Computed values

Ga2Ru2Ge (P-3m1, no. 164) by MACE-MPA-0 (machine-learned potential) -> shear modulus (Hill average) 44.54 GPa, Young's modulus (Hill average) 120.4 GPa, elastic constant C11 189.7 GPa, elastic constant C12 104.0 GPa, elastic constant C13 99.07 GPa, elastic constant C33 234.2 GPa
Cu4CdS5 (I-4, no. 82) by MACE-MPA-0 (machine-learned potential) -> shear modulus (Hill average) 20.11 GPa, Young's modulus (Hill average) 55.08 GPa, elastic constant C11 90.52 GPa, elastic constant C12 54.96 GPa, elastic constant C13 64.35 GPa, elastic constant C33 85.94 GPa